Simulation summary

When monoclinic Y6As4PBi (C2/m) is calculated with hybrid DFT (HSE06) (remark: doubtful: it includes the strain energy of another functional's geometry), the enthalpy of mixing ΔH_mix from the C2/m end members Y6As5Bi and Y6P5Bi is 0.854 meV per atom.